First-principles data

With PET-OMat-S (machine-learned potential), we obtain for YZn2AlGa [#129] an energy per atom referenced to the Pma2 atomic arrangement of -27.60 meV per atom.